DFT results

AuScTe3 in C2/m by r²SCAN+rVV10 => density 6.97 g/cm³, energy above competing phases 84 meV/atom, cohesive energy 3.78 eV/atom, states at Fermi level 0.15 per eV per atom
K12BiInSn4O18 in Cm by HSE06 => computed band gap with spin-orbit coupling 2.88 eV
Li5BO4 in Pbca by r²SCAN => formation energy -2.23 eV per atom
Li4Ni3Pd3Nb2O16 in P1 by r²SCAN+DMFT at 600 K, paramagnetic => largest instantaneous local moment along one axis by DMFT 1.90 μB, paramagnet's largest lasting local moment along one axis by DMFT 1.86 μB, gap of the paramagnet by DMFT 1.7 eV
CaCrO2 in P4/mmm by r²SCAN+U => largest atomic moment 2.74 μB, magnetisation 0.00 T, lead of parallel spins over the best other order -373 meV per magnetic atom
TiMo3B8 in P21/m by r²SCAN, at 300 K with vibrations => volume at 300 K with vibrations by r2SCAN 8.95 Å³ per atom
MgGeO3 in P21/m by r²SCAN => electronic permittivity by r2SCAN 2.94
MoF3 in Cmcm, (001) surface by r²SCAN+U => surface energy 0.78 J/m²
Ta2Ru3 in Pnma by r²SCAN => volume 15.4 Å³ per atom
CoIn2Te4 in P3m1 by r²SCAN+rVV10 => formation energy -0.24 eV per atom
Li3ScNi2 in P3 by r²SCAN => formation energy -0.16 eV per atom
CuNiO3 in R3c by r²SCAN => largest atomic moment 1.42 μB, magnetisation 0.25 T